PBEsol on HSE06 geometries predicts that a Ni_Si center in 4H-SiC (No. 186) (4H polytype, charge -2, spin 1, on the hexagonal site of Si, about C3v symmetry, nucleus: C with 4 Si at 1.87 to 1.91 Å, 4.74 Å from the atom with the most spin, mean of 3 alike) has a ¹³C Fermi contact term a of 0.99 MHz, a ¹³C anisotropic hyperfine parameter b (A∥ = a + 2b) of 0.28 MHz and a spin density integrated over the atom's Voronoi cell of 0.003 electrons.

DD-PBE0 on HSE06 geometries gives N_C-H_i in diamond (C) (charge +1, spin 1/2, about C3v symmetry, nucleus: C with 4 C at 1.52 to 1.54 Å, 3.66 Å from the atom with the most spin, mean of 3 alike) a ¹³C Fermi contact term a of 9.07 MHz, a ¹³C anisotropic hyperfine parameter b (A∥ = a + 2b) of 1.58 MHz and a spin density integrated over the atom's Voronoi cell of 0.011 electrons.